Calculated properties

When a Zn atom (bonded to 4 O; 3.83 Å from the defect) at an O vacancy (charge +2; the missing O was bonded to 3 In and 1 Zn; nearest metals In at 2.3 Å, In at 2.3 Å, Zn at 2.6 Å, In at 2.6 Å and In at 3.7 Å) in amorphous 5:1:3 indium-gallium-zinc oxide is calculated with LAK on r²SCAN geometries (remark: such values missed their lab check; a learned potential made the glass; the sign means little, as η is near 1), the ⁶⁷Zn quadrupolar coupling constant C_Q is 18.5 MHz.
When the exchange of a solute Mg atom with a neighboring Nb vacancy in Nb in Im3̄m, no. 229 (hop length 2.86 Å, hop vector (0.5, 0.5, 0.5) in units of the lattice vectors a, b, c) is calculated with GGA-PBEsol (remark: not checked against measurements), the forward hop barrier is 0.51 eV.